PBEsol on r2SCAN+rVV10 geometries predicts that a free-standing (100) film of 5 cation layers cut from cubic (Fm-3m) ZrO2 (bare, held to its symmetry) (remark: not checked against measurements) has a bulk energy of the parent phase with respect to monoclinic P21/c bulk of 143.3 meV per cation.
r2SCAN+rVV10 predicts that anatase-phase TiO$_2$ with tantalum substituting for 4 of the titanium atoms and 1 titanium vacancy in 16 formula units (lowest-energy configuration found, zero stress) (remark: this method missed its lab check; the rutile cell can't hold a distortion that may lower it; these methods wrongly put other TiO2 phases below rutile) has a total energy with respect to the rutile phase of 21.9 meV per formula unit.
r2SCAN with half a core hole gives an O atom (neighbours Zn at 1.87 Å (which has 4 O), In at 2.16 Å (6 O), In at 2.25 Å (5 O), In at 2.26 Å (5 O); 2.75 Å from the defect) at an O vacancy (charge +2; the missing O was bonded to 3 In and 1 Zn; nearest metals In at 2.2 Å, In at 2.2 Å, In at 2.4 Å, Zn at 2.9 Å and In at 3.6 Å) in amorphous In-Ga-Zn-O (In:Ga:Zn = 2:1:1) (convolved with a 1 eV broadening function, energies calibrated on the observed peak of ZnO) (remark: not checked against measurements; a learned potential made the glass; includes a lasting rearrangement of the glass) an O K-edge XANES peak height (absolute cross section, peak 1 of 4) of 1.14 Mb, a σ$_{peak}$ (O K-edge, 2nd of 4 peaks) of 0.86 Mb, a photoabsorption cross-section σ at the 3rd of 4 O K-edge peaks of 0.57 Mb and an O K-edge NEXAFS peak height (absolute cross section, 4th of 4 peaks) of 0.59 Mb.
binary-encounter-Bethe (BEB) theory on Hartree-Fock orbitals with an ωB97M-V threshold gives gaseous PhCN (name: benzonitrile) (remark: not checked against measurements) a total EI cross section (10 eV) of 0.0402 Å², a total EI cross section (12 eV) of 0.626 Å², a total EI cross section (15 eV) of 1.76 Å², a total EI cross section (20 eV) of 4.57 Å², a total EI cross section (30 eV) of 9.13 Å² and a total EI cross section (50 eV) of 13.3 Å².
ωB97M-V//ωB97X-D3(BJ) predicts that gaseous CF2C(O)OH (remark: not checked against measurements) has an EA (adiabatic) of 1.71 eV.
r²SCAN gives an O atom (bonded to 1 In and 2 Ga; to 1 In, 2 Ga and 1 Zn without the defect; 2.27 Å from the defect) at interstitial H (charge +1; as a hydroxyl; nearest metals Zn at 2.4 Å, In at 2.7 Å, Ga at 2.8 Å, In at 2.8 Å and Zn at 3.0 Å) in amorphous In-Ga-Zn-O (In:Ga:Zn = 5:1:3) (remark: not checked against measurements; a learned potential made the glass; without the cell's charged background, about 0.2 eV higher per unit of positive charge; with the core hole its sign may differ) an initial-state O 1s core-level binding energy shift relative to the O average in the defect-free film of 0.54 eV and an initial-state oxygen 1s core-electron binding energy minus that of the same atom without the defect of -0.23 eV.
r²SCAN gives F trapped at a vacancy in iridium in Fm$\bar{3}$m (F neighboring 9 Ir, incl. vacancy formation, μ_F from F$_2$(g)) (remark: not checked against measurements) an E$_{sol}$ (no ZPE) of 1.73 eV and a dissolution energy including zero-point vibrational energy of 1.73 eV.
HSE predicts that Ga on Nb's site in ferroelectric LiNbO3 in R3c has a d$_{NN}$(Ga–O) at q = +4 of 1.86 angstrom, an off-centre displacement of the Ga atom at charge +4 of 2.32 angstrom, a d$_{NN}$(Ga–O) at q = +3 of 1.78 angstrom, an off-centre displacement of the Ga atom at charge +3 of 1.00 angstrom, a d$_{NN}$(Ga–O) at q = +2 of 1.80 angstrom and an off-centre displacement of the Ga atom at charge +2 of 0.73 angstrom.
HSE predicts that a substitutional B impurity at the As site (B$_{As}$) in monoclinic arsenic triselenide (occupying the 4e lattice site, which has 3 selenium nearest neighbours at 2.42 Å on average, with atoms exchanged with the pure elemental phases) (remark: a lower state may be missing; not checked against measurements) has a formation energy (charge -2, Fermi level at VBM) of 4.67 eV.
HSE predicts that a substitutional W impurity at the Al site (W$_{Al}$) in aluminum antimonide in F$\bar{4}$3m has a d$_{NN}$(W–Sb) at q = +1 of 2.67 angstrom, an off-centre displacement of the W atom at charge +1 of 0.08 angstrom, a d$_{NN}$(W–Sb) at q = 0 of 2.69 angstrom, an off-centre displacement of the W atom at charge 0 of 0.07 angstrom, a d$_{NN}$(W–Sb) at q = -1 of 2.69 angstrom and an off-centre displacement of the W atom at charge -1 of 0.03 angstrom.
ωB97M-V//ωB97X-D3(BJ) predicts that the gas-phase dissociation PH(CF3) → P(CF3) + H (remark: not checked against measurements) has an energy required to break the bond at T = 0 K of 3.32 eV.
r2SCAN+rVV10 gives polar orthorhombic (Pca21) HfO$_2$ ((001)-oriented film under -3% epitaxial (biaxial) strain, coherent switching by the shift-across (SA) path through Pbcm) (remark: this method missed its lab check; real films switch at far lower fields) an intrinsic coercive field from max. dE/dP along the path, forward switching of 17.5 MV/cm and an intrinsic coercive field from the maximum slope of the switching path, backward of 17.5 MV/cm.
ωB97X-D3(BJ) predicts that gaseous ScCl3(NCMe) (name: (acetonitrile)trichloroscandium) has a Sc–Cl interatomic distance (central atom to ligand) of 2.292 angstrom, an internuclear separation R(Sc–N) of 2.238 angstrom, a Cl-Sc-Cl bond angle of 117 deg, a smallest ∠(Cl–Sc–N) of 100 deg and a largest chlorine–scandium–nitrogen bond angle of 101 deg.
r2SCAN+rVV10//rev-vdW-DF2 gives the reaction Ni(acac)2* → Ni(acac)* + acac* on Ni/Si-terminated NiSi(111) (acac: acetylacetonate) (remark: this method puts whole depositions too far uphill; an adsorbed state has a lower form, perhaps behind a barrier) a surface reaction energy ΔE, each adsorbate in its own cell of -2.80 eV.
r2SCAN with HSE06 band edges gives substitutional Ba (Ba$_{C}$) in diamond (carbon) (remark: not converged with the cell's size; the host's gap may be too narrow) a donor level (+/0) above E$_v$ of 1.85 eV, a donor level (+/0) below E$_c$ of 3.45 eV, an acceptor level (0/−) above E$_v$ of 3.63 eV, an acceptor level (0/−) below E$_c$ of 1.67 eV, a double acceptor level (−/2−) above E$_v$ of 4.19 eV and a double acceptor level (−/2−) below E$_c$ of 1.11 eV.
r²SCAN predicts that the H–vacancy complex (H$_{i}$–V$_{Al}$) in corundum (alumina) (net charge -2 e) (remark: such values missed their lab check) has an initial-state ΔBE(O 1s) vs. defect-free crystal (single atom at r = 1.4 Å from defect center) of 0.45 eV, an O 1s core-electron binding energy shift ΔCEBE referenced to defect-free bulk (initial-state model, mean of 2 atoms at a distance of 2.0 Å from the defect centre) of -2.05 eV, an initial-state O 1s ΔBE referenced to the defect-free host (1 atom, distance to defect center 2.3 Å, algebraic minimum over 2 nonequivalent sites at that distance) of -1.97 eV, an O 1s BE shift vs. defect-free bulk in the initial-state approximation (single atom 2.3 Å from the defect centre, higher-valued of 2 environments at this distance) of -1.89 eV, an initial-state ΔBE(O 1s) vs. defect-free crystal (single atom at r = 2.6 Å from defect center) of -2.03 eV and an O 1s core-electron binding energy shift ΔCEBE referenced to defect-free bulk (initial-state model, mean of 3 atoms at a distance of 3.0 Å from the defect centre) of -0.60 eV.